Calculated properties

[LDA against the same mixture relaxed again] Mn3AlC (Pm-3m), compare: mixture: energy in LDA above the mixture of its competing phases = -75 meV per atom
[LDA against the same mixture relaxed again] Ti2BO (Cmcm), compare: mixture: energy in LDA above the mixture of its competing phases = 44 meV per atom
[LDA against the same mixture] ScMg2 (P-3m1), compare: mixture: energy in LDA above the mixture of its competing phases = 33 meV per atom
[LDA against the same mixture relaxed again] MgVOsIr (F-43m), compare: mixture: energy in LDA above the mixture of its competing phases = 49 meV per atom